Simulation summary

reaction NiCp(NO)(g) + 2 SiH4(g) → NiSi2(s) + 2 C2H2(g) + CO(g) + 3 H2(g) + NH3(g)
functional: RPBE//rev-vdW-DF2
remark: this method missed its lab check, putting depositions too far uphill
reaction energy (electronic): 1.24 eV
reaction free energy ΔG(T = 200 °C, p_i = 1 bar for each gas): -1.57 eV
reaction free energy ΔG(T = 300 °C, p_i = 1 bar for each gas): -2.12 eV
reaction free energy ΔG(T = 400 °C, p_i = 1 bar for each gas): -2.69 eV

amorphous indium gallium oxide with an atomic In:Ga ratio of 3:1, O atom (bonded to 3 In and 1 Ga at 1.93 to 2.22 Å), quenched sample no. 3, free of defects
functional: HSE06 on r2SCAN geometries
remark: such values missed their lab check; a learned potential made the glass
¹⁷O quadrupole coupling C_Q (eQV_zz/h): -3.66 MHz

interstitial H in amorphous In-Ga-Zn oxide (In:Ga:Zn = 5:1:6), 162-atom sample no. 2, Fermi level at the conduction band minimum, against ½H2
functional: HSE06
remark: a learned potential made the glass; the activation energy is too high, to judge by measurements
sum of the lowest formation energy and the long-range migration barrier, charge +1: -0.09 eV

amorphous InGaZnO₄ quenched at 270 K/ps, O atom (bonded to 1 In and 2 Ga; 3.77 Å from the defect) at an O vacancy (charge +2; the missing O was bonded to 2 Ga and 1 Zn; nearest metals Ga at 2.1 Å, Ga at 2.7 Å, Zn at 2.7 Å, Ga at 3.4 Å and Zn at 3.9 Å)
functional: r2SCAN
remark: such values missed their lab check; a learned potential made the glass
¹⁷O quadrupole coupling C_Q (eQV_zz/h): 5.62 MHz
EFG asymmetry parameter η: 0.64

Si(100)-(2×1) with one OH and one H on each dimer, all OH on the same side of the dimer row, etch step (*Si)2(*SiH)Si(OH) + H2O(g) → (*Si)2Si(OH)2 + *SiH2 (H2O breaking the Si-Si dimer bond), in-plane supercell area: 1.18 nm2
functional: transition-state theory on ωB97M-V//r2SCAN+rVV10
remark: r2SCAN+rVV10 missed its lab check on barriers
log10 of the rate per empty site in s⁻¹ for gas-phase reactant at 1 Torr crossing the barrier at 25 °C: -14.3
log10 of the rate per empty site in s⁻¹ for gas-phase reactant at 1 Torr crossing the barrier at 250 °C: -7.5
log10 of the rate per empty site in s⁻¹ for gas-phase reactant at 1 Torr crossing the barrier at 600 °C: -3.8
common logarithm of the elementary-step rate constant in s⁻¹ at 25 °C, referenced to the adsorbed state: -12.8
common logarithm of the elementary-step rate constant in s⁻¹ at 250 °C, referenced to the adsorbed state: -2.2
common logarithm of the elementary-step rate constant in s⁻¹ at 600 °C, referenced to the adsorbed state: 3.4

adatom of titanium on the FeB-type TiSi(001) surface terminated by both Si and Ti atoms, bulk-truncated surface, most stable termination
functional: RPBE
remark: the same calculation in r2SCAN missed its lab check on pure metals' adatoms; its lowest form is Ti on Si's site plus Si adatom; uses lower magnetic states in which it wasn't relaxed; this ideal face wouldn't be stable in equilibrium
hopping barrier along [010]: 0.50 eV
total activation energy of diffusion (E_form + E_mig) in the [010] direction, stoichiometric crystal at 300 °C: 1.94 eV
barrier height for diffusion in the [010] direction (lowest metastable state on the path taken as zero): 0.24 eV

amorphous SiO₂ capped with amorphous Al₂O₃, O atom (bonded to 3 Al at 1.74 to 1.92 Å; 1.0 Å into the amorphous Al2O3 from the interface) in a stack
functional: HSE06
remark: one small model of the interface
O IAO charge (ground state): -0.91 e

gaseous SnCl2(NMe2), name: dichloro(dimethylamido)tin
functional: ωB97M-V//ωB97X-D3(BJ)
remark: spin-contaminated
change in cation energy upon geometry optimization from the neutral structure: -0.92 eV

MFM capacitor of tetragonal (P4mm) BaTiO₃ (001) with its Co-terminated CoAl(001) top and bottom electrodes shorted, single-domain BaO-terminated slab, 17 cation layers thick, CsCl-type CoAl constrained to the slab's in-plane lattice, abrupt contacts, polarization directed away from the contact where layer numbering starts
functional: r2SCAN+rVV10
remark: not checked against measurements
DOS(E_F) of cation plane 1: 0.045 per eV per cation
DOS(E_F) of cation plane 2: 0.027 per eV per cation
DOS(E_F) of cation plane 3: 0.0013 per eV per cation
DOS(E_F) of cation plane 4: 0.0012 per eV per cation
DOS(E_F) of cation plane 5: 2.4e-05 per eV per cation
DOS(E_F) of cation plane 6: 0.00018 per eV per cation

cleavage of the GeH₂F–F bond in gas-phase GeH₂F₂
functional: r2SCAN-D4//ωB97X-D3(BJ)
remark: not checked against measurements
bond dissociation energy D_0: 5.44 eV

hydroxylated α-cristobalite SiO₂(101) (single silanols, 4.9 OH/nm²), C atom (in C6H15HfN2; bonded to 3 H and C; 2.5 Å above the adsorbate-free surface's top heavy atom) of the adsorbed product of the step O-Hf(NEtMe)3* → O-Hf(NEtMe)(NMeCHMe)* + HNEtMe (earlier: Hf(NEtMe)4 binds at O-H and loses NEtMe as HNEtMe), adsorbed at an areal density of 0.61/nm²
functional: r2SCAN ΔSCF on r2SCAN+rVV10 geometries
remark: its lab check passed, but had no case like this; the product may have lower forms
carbon 1s ionisation energy referred to the adsorbate-free surface's vacuum level after calibration against a single measured line: 289.30 eV

clean Ru(0001), reaction [C6H15O3Si]* + HfCp(NMe2)3 → NMe2* + [C6H15O3Si]Hf(C5H5)(NMe2)2* (HfCp(NMe2)3 = (cyclopentadienyl)tris(dimethylamido)hafnium) at a full inhibitor layer of trimethoxy(propyl)silane (bound by Si(nPr)(OMe)3 → SiC6H15O3* + ½ H2; 1.9 per nm²), 1.57 nm² periodic slab model
functional: r2SCAN+rVV10
remark: an unconfirmed saddle
Bader atomic charge of the Ru atom taking part in the reaction, at the transition state: 0.16 e
Bader atomic charge of the O atom taking part in the reaction, at the transition state: -1.41 e
Bader atomic charge of the Hf atom taking part in the reaction, at the transition state: 2.35 e
Bader atomic charge of the N atom taking part in the reaction, at the transition state: -1.08 e